r2SCAN+rVV10 predicts that Ir_3 cluster on uncovered β-Si3N4(0001) (lowest heaped or upright form) (remark: the surface is metastable, as it has a lower form) has a shortest Ir-Ir distance within the cluster of 2.36 Å, a shortest distance to a surface N atom of 1.99 Å, a net Bader charge on the cluster of -0.17 e, a net Hirshfeld spin moment on the cluster of 2.7 μB and an adhesion energy against the free cluster frozen in this shape (positive if bound) of 9.59 eV.

r2SCAN+rVV10 predicts that Ir2 cluster adsorbed on clean alpha-Al2O3(0001) (lowest flat-lying form) (remark: the flat form isn't level) has a shortest Ir-Ir distance within the cluster of 2.30 Å, a shortest distance to a surface O atom of 2.10 Å, a net Bader charge on the cluster of -0.25 e, a net Hirshfeld spin moment on the cluster of 3.7 μB and an adhesion energy against the free cluster frozen in this shape (positive if bound) of 3.63 eV.

r2SCAN+rVV10 gives Ir_2 cluster on the clean ZrN(100) surface (lowest heaped or upright form) (remark: the program warned about an electronic state) a shortest Ir-Ir distance within the cluster of 2.31 Å, a shortest distance to a surface N atom of 2.02 Å, a net Bader charge on the cluster of -1.22 e, a net Hirshfeld spin moment on the cluster of 1.4 μB and an adhesion energy against the free cluster frozen in this shape (positive if bound) of 6.43 eV.

r2SCAN+rVV10 predicts that Ir5 cluster adsorbed on clean alpha-MoO3(010) (lowest heaped or upright form) has a shortest Ir-Ir distance within the cluster of 2.36 Å, a shortest distance to a surface O atom of 1.86 Å, a net Bader charge on the cluster of 1.47 e, a net Hirshfeld spin moment on the cluster of 1.0 μB and an adhesion energy against the free cluster frozen in this shape (positive if bound) of 7.48 eV.

r2SCAN+rVV10 gives Ir 3-atom cluster on α-cristobalite SiO2(101) with 4.9 Cl per square nanometre (lowest heaped or upright form) a shortest Ir-Ir distance within the cluster of 2.35 Å, a shortest distance to a surface Cl atom of 2.40 Å, a net Bader charge on the cluster of -0.06 e, a net Hirshfeld spin moment on the cluster of 2.9 μB and an adhesion energy against the free cluster frozen in this shape (positive if bound) of 1.80 eV.

DFT-PBEsol gives Ir_3 cluster on the clean RuO2(110) surface (lowest heaped or upright form) (remark: the slab's magnetism may be an artefact) a shortest Ir-Ir distance within the cluster of 2.32 Å, a shortest distance to a surface O atom of 2.00 Å, a net Bader charge on the cluster of 0.90 e, a net Hirshfeld spin moment on the cluster of 0.0 μB and an adhesion energy against the free cluster frozen in this shape (positive if bound) of 7.59 eV.

r2SCAN+rVV10 gives a 3-atom Ir cluster on Si0.5Ge0.5(100)-(2×1), with one H on each dimer atom (lowest form found, including any reaction with the surface) (remark: may include a change of the surface itself; it reacts with the surface, and a lower structure may well be missing) a shortest Ir-Ir distance within the cluster of 3.03 Å, a shortest distance to a surface H atom of 1.59 Å, a net Bader charge on the cluster of -3.22 e, a net Hirshfeld spin moment on the cluster of 0.3 μB and an adhesion energy against the free cluster frozen in this shape (positive if bound) of 16.73 eV.

r2SCAN+rVV10 predicts that a 3-atom Ir cluster on bare TiC(100) (lowest flat-lying form) has a shortest Ir-Ir distance within the cluster of 2.51 Å, a shortest distance to a surface C atom of 1.86 Å, a net Bader charge on the cluster of -0.95 e, a net Hirshfeld spin moment on the cluster of 0.0 μB and an adhesion energy against the free cluster frozen in this shape (positive if bound) of 11.17 eV.

r2SCAN+rVV10 gives Ir cluster with 6 atoms on Cu(100) (lowest flat-lying form) a shortest Ir-Ir distance within the cluster of 2.44 Å, a shortest distance to a surface Cu atom of 2.51 Å, a net Bader charge on the cluster of -1.45 e, a net Hirshfeld spin moment on the cluster of 2.0 μB and an adhesion energy against the free cluster frozen in this shape (positive if bound) of 15.86 eV.

r2SCAN+rVV10 predicts that cluster of 2 Ir atoms on Si(111) terminated by a single H on each top Si atom (lowest form found, including any reaction with the surface) (remark: it reacts with the surface, and a lower structure may well be missing) has a shortest Ir-Ir distance within the cluster of 2.90 Å, a shortest distance to a surface H atom of 1.59 Å, a net Hirshfeld spin moment on the cluster of 0.0 μB and an adhesion energy against the free cluster frozen in this shape (positive if bound) of 9.54 eV.

r2SCAN+rVV10 predicts that Ir_5 cluster on the clean TiN(100) surface (lowest flat-lying form) has a shortest Ir-Ir distance within the cluster of 2.50 Å, a shortest distance to a surface N atom of 1.97 Å, a net Bader charge on the cluster of -1.79 e, a net Hirshfeld spin moment on the cluster of 1.2 μB and an adhesion energy against the free cluster frozen in this shape (positive if bound) of 12.32 eV.

r2SCAN+rVV10 predicts that Ir_2 on clean monoclinic HfO2(-111) (lowest flat-lying form) has a shortest Ir-Ir distance within the cluster of 2.34 Å, a shortest distance to a surface O atom of 2.05 Å, a net Bader charge on the cluster of -0.10 e, a net Hirshfeld spin moment on the cluster of 1.8 μB and an adhesion energy against the free cluster frozen in this shape (positive if bound) of 4.58 eV.

r2SCAN+rVV10 gives Ir3 cluster adsorbed on the bare WC(0001) surface with W termination (lowest heaped or upright form) a shortest Ir-Ir distance within the cluster of 2.35 Å, a shortest distance to a surface W atom of 2.48 Å, a net Bader charge on the cluster of -1.78 e, a net Hirshfeld spin moment on the cluster of 0.0 μB and an adhesion energy against the free cluster frozen in this shape (positive if bound) of 11.72 eV.